a Ge vacancy near the interface of pseudomorphic Si on Si0.75Ge0.25(001) (2.1 Å into the Si0.75Ge0.25 from interface 1, at a site bonded to 4 Si) was studied in HSE06 (remark: one site in one model; one charge is only metastable; this method missed its lab check), where its thermodynamic charge transition level ε(+2/+1) referenced to the Si0.75Ge0.25 valence band maximum equals -0.16 eV, its thermodynamic transition level (+2/+1), energy below the conduction band edge of Si0.75Ge0.25 equals 1.16 eV, its (+2/+1) charge transition level above the Si VBM equals 0.01 eV and its (+2/+1) charge transition level below the CBM of Si equals 0.97 eV.

Within HISS, interstitial H near the interface of nitrided SiO2 on Si0.75Ge0.25(110) strained to Si (0.5 Å into the amorphous SiO2 from interface 1, bonded to 1 N at charge +1, bonded to 1 Si at charge -1) (remark: one site in one model; a metastable level in HSE06; the H stays a proton, with its electrons on the stack's own atoms; the same calculation in HSE06 missed its lab check) is found to have a thermodynamic charge transition level ε(0/-1) referenced to the Si0.75Ge0.25 valence band maximum of 0.92 eV.